First-principles data

Task: estimate the r²SCAN result for Pd6Te (R-3m).
Answer: volume 15.9 Å³/atom